According to r2SCAN+rVV10//rev-vdW-DF2, the sublimation 1/2 Cu2(C9H18N2)2(OtBu)2(s) → CuC13H27N2O(g) (C9H18N2 has SMILES CC(C)N1[C-]=[N+](C(C)C)CC1) (molecular crystal, space group P21/c, Z = 2 in the primitive cell) (remark: the same calculation in rev-vdW-DF2 missed its lab check on differences between like compounds) has a static sublimation energy (no vibrations) of 153.7 kJ/mol and a sublimation enthalpy at 298 K (estimated as the static energy minus 2RT) of 148.8 kJ/mol. At the PBE0-D4//rev-vdW-DF2 level, solid Ga(C8H19N2)Cl2 (C8H19N2 has SMILES CN(C)CC[N-]C(C)(C)C) (molecular crystal, space group P21, 2 formula units per primitive cell, hypothetical packing copied from the Al analogue) (remark: the same calculation in rev-vdW-DF2 missed its lab check on differences between like compounds) shows a static sublimation energy (no vibrations) of 110.1 kJ/mol, a sublimation enthalpy at 298 K (estimated as the static energy minus 2RT) of 105.2 kJ/mol and a D4 dispersion part of the static sublimation energy of 92.6 kJ/mol. At the r2SCAN-D4//rev-vdW-DF2 level, solid Ti(C13H14)(OMe)(Me) (C13H14 has SMILES CC(C)(c1ccc[cH-]1)c1ccc[cH-]1) (molecular crystal, space group P21/c, Z = 4 in the primitive cell, hypothetical structure based on the Zr analogue) (remark: the same calculation in rev-vdW-DF2 missed its lab check on differences between like compounds) shows a static sublimation energy (no vibrations) of 99.8 kJ/mol, a sublimation enthalpy at 298 K (estimated as the static energy minus 2RT) of 94.9 kJ/mol and a D4 dispersion part of the static sublimation energy of 62.3 kJ/mol. At the r2SCAN+rVV10//rev-vdW-DF2 level, the sublimation Cu3(C5H4F3N2)3(s) → Cu3(C5H4F3N2)3(g) (C5H4F3N2 has SMILES Cc1cc(C(F)(F)F)n[n-]1) (molecular crystal, space group Cc, 2 formula units per primitive cell) (remark: the same calculation in rev-vdW-DF2 missed its lab check on differences between like compounds) shows a static sublimation energy (no vibrations) of 205.1 kJ/mol and a sublimation enthalpy at 298 K (estimated as the static energy minus 2RT) of 200.2 kJ/mol. According to r2SCAN+rVV10//rev-vdW-DF2, solid Zr(C12H20N)(C7H7) (C12H20N has SMILES CC(C)(C)c1ccc(C(C)(C)C)[n-]1, C7H7 has SMILES C1=CC=C[CH-]C=C1) (molecular crystal, space group P21/c, 4 formula units per primitive cell) (remark: the same calculation in rev-vdW-DF2 missed its lab check on differences between like compounds) has a static sublimation energy (no vibrations) of 127.0 kJ/mol and a sublimation enthalpy at 298 K (estimated as the static energy minus 2RT) of 122.0 kJ/mol. At the rev-vdW-DF2 level, solid Cr(CH2SiMe3)4 (CH2SiMe3 has SMILES C[Si](C)(C)[CH2-]) (molecular crystal, space group C2/c, 2 formula units per primitive cell, an ordered model of a disordered crystal) (remark: this method missed its lab check on differences between like compounds; this functional's sublimation energies depend on the pseudopotentials) shows a static sublimation energy (no vibrations) of 110.1 kJ/mol, a sublimation enthalpy at 298 K (estimated as the static energy minus 2RT) of 105.1 kJ/mol, an energy to separate the crystal into unrelaxed molecules of 136.3 kJ/mol and an energy change of a free molecule on relaxing from its shape in the crystal of -26.2 kJ/mol. According to PBE0-D4//rev-vdW-DF2, solid Al(PMe3)Cl3 (molecular crystal, space group P21/m, Z = 2 in the primitive cell) (remark: the same calculation in rev-vdW-DF2 missed its lab check on differences between like compounds) has a static sublimation energy (no vibrations) of 105.2 kJ/mol, a sublimation enthalpy at 298 K of 100.4 kJ/mol and a D4 dispersion part of the static sublimation energy of 80.2 kJ/mol. At the PBE0-D4//rev-vdW-DF2 level, the sublimation 1/2 Ga2(OSiMe3)2Cl4(s) → GaC3Cl2H9OSi(g) (molecular crystal, space group P21/c, Z = 2 in the primitive cell, hypothetical structure based on the Al analogue) (remark: the same calculation in rev-vdW-DF2 missed its lab check on differences between like compounds) shows a static sublimation energy (no vibrations) of 175.1 kJ/mol and a sublimation enthalpy at 298 K of 169.8 kJ/mol.